Computed values

HSE06@PBE run on orthorhombic AlB2N3 (Cmc2_1, no. 36), +1.6% (010) biaxial strain finished: calculated lowest direct band-gap energy E_dir = 6.282 eV
HSE06@PBE run on Sn4Ge4SeTe7 (Cm) finished: calculated lowest direct band-gap energy E_dir = 0.614 eV